VMoC₂ (#194) by r2SCAN => density ρ 7.39 g/cm3, formation energy with respect to competing phases 93 meV/atom, E_coh 6.67 eV atom⁻¹, electronic DOS g(EF) 0.42 per eV per atom